Calculated properties

With r2SCAN, we obtain for SnTa3O8 in P2 a ⟨dNN⟩ (Ta site, 6-fold coordination) of 2.037 Å.
With r2SCAN, we obtain for Sr2Ta3O8 in C2/m a ⟨dNN⟩ (Ta site, 6-fold coordination) of 2.069 Å.
Calculations on GaTa2Cl6 in C2/m with r²SCAN+rVV10 yield a ⟨dNN⟩ (Ta site, 6-fold coordination) of 2.514 Å.
Calculations on VTa3N5 in Cm with r2SCAN yield a ⟨dNN⟩ (Ta site, 6-fold coordination) of 2.131 Å.
Calculations on Ta2As2P in Cm with r2SCAN yield a ⟨dNN⟩ (Ta site, 6-fold coordination) of 2.574 Å.
Calculations on TaCsCl3 in P63/mmc with r2SCAN yield a ⟨dNN⟩ (Ta site, 6-fold coordination) of 2.582 Å.
With rev-vdW-DF2, we obtain for Pt2TaHfS8 in P2/m a ⟨dNN⟩ (Ta site, 6-fold coordination) of 2.481 Å.
Calculations on TaCl4 in C2/m with r²SCAN+rVV10 yield a ⟨dNN⟩ (Ta site, 6-fold coordination) of 2.417 Å.